DFT results

ZnGaAlSO$_{3}$ (space group P1) was studied in SevenNet-0 (machine-learned potential), where its transverse elastic wave velocity in the polycrystal equals 2.933 km/s and its θ$_{D}$ from elastic constants equals 397.8 K.

Ti2Ta5W (space group C2) was studied in SevenNet-l3i5 (machine-learned potential), where its transverse elastic wave velocity in the polycrystal equals 1.338 km/s and its θ$_{D}$ from elastic constants equals 173.8 K.

Ca$_{3}$Hf$_{2}$ZrBi$_{6}$ (space group C2/m) was studied in PET-OMAD-S (machine-learned potential), where its transverse elastic wave velocity in the polycrystal equals 1.739 km/s and its θ$_{D}$ from elastic constants equals 188.3 K.

NaZnCdAlSe$_{3}$S (space group P1) was studied in DFT (PBEsol), where its transverse elastic wave velocity in the polycrystal equals 1.912 km/s and its θ$_{D}$ from elastic constants equals 220.0 K.

Li$_{2}$LaScTe$_{4}$ (space group P2/m) was studied in DFT (PBEsol), where its transverse elastic wave velocity in the polycrystal equals 1.942 km/s and its θ$_{D}$ from elastic constants equals 212.6 K.

Within PET-OMat-S (machine-learned potential), RhCdAuZn$_{3}$ (space group I4/mmm) is found to have a transverse elastic wave velocity in the polycrystal of 1.639 km/s and a θ$_{D}$ from elastic constants of 218.1 K.

Within PET-OMat-S (machine-learned potential), MnFePt$_{2}$Ni$_{4}$ (space group C222) is found to have a transverse elastic wave velocity in the polycrystal of 2.681 km/s and a θ$_{D}$ from elastic constants of 371.5 K.

Within PET-OMat-S (machine-learned potential), Cs$_{3}$KBeBi$_{2}$ (space group R3m) is found to have a transverse elastic wave velocity in the polycrystal of 1.041 km/s and a θ$_{D}$ from elastic constants of 92.87 K.